compound & symmetry & case & theory & result \\
\hline
monoclinic Sc$_{2}$RuGeSi & C2/m & (0 1 0) face, 8.1 Å slab & DFT-HSE06 & work function 4.0 eV \\
SrLa$_{4}$Pt$_{4}$ & - & slab model of the (100) surface, film thickness ~10 Å, plane indexed on the ordered lattice & DFT-HSE06 & work function 2.9 eV \\
tetragonal BaSr$_{4}$Ca & P4/mmm & (1 1 0) face, 13.3 Å slab & DFT-r2SCAN & calculated band gap 0.0 eV \\
rhombohedral Hf$_{8}$CN$_{4}$ & R$\bar{3}$m & - & OFR2 & density of states within about 0.4 eV of the Fermi level 0.432 states/eV per atom \\